First-principles data

We ran rVV10 on the W_{i} (q = 0) defect in hexagonal NbW2MoS8 (space group #187) (cell size N_atoms = 36) (remark: doubtful: the cells may differ in a second way, such as a distortion that only some of them made, so their differences needn't come from the stated change) and found that its density of states within about 0.4 eV of the Fermi level is 0.388 states/eV per atom.
When a two-dimensional structure of Ga6Te2SeS3 is calculated with MACE-MPA-0 (machine-learned potential), the highest zone-centre vibration of the computed cell is 284.6 cm⁻¹.
When Ga3AlAs3Sb (space group Pmm2) is calculated with PW91, the volume is 25 Å³ per atom.
When the (10-10) surface of wurtzite ZnTe (space group P63mc) (11.1 Å film) is calculated with DFT (PBEsol), the electron affinity is 3.5 eV. Measurements on ZnTe (F-43m) find an electron affinity of 3.5 eV (300 K).
We ran DFT (PBE) on a neutral Ge vacancy (next to 4 Si) in SnSi2Ge3 (space group P3m1) (24-atom cell) and found that its density of states within about 0.4 eV of the Fermi level is 0.234 states/eV per atom.
We ran DFT (PBE) on monoclinic ZrSn3Si4S2O14 (space group #6) and found that its hole mass (harmonic mean over directions) is 1.255 m_e and its energy of mixing from Zr2Si2SO7 and Sn2Si2SO7 in the Cm structure is -14.91 meV/atom.
We ran DFT-LDA on the (110) surface of V2CN (space group P4/mmm) (8.3 Å film) and found that its surface energy is 1.6 J/m².
When the Li_{Sn} defect in tetragonal SnF2 (space group #92) (1/8 substitution) is calculated with DFT-LDA (remark: doubtful: it includes the strain energy of another functional's geometry), the substitution energy is -0.8 eV.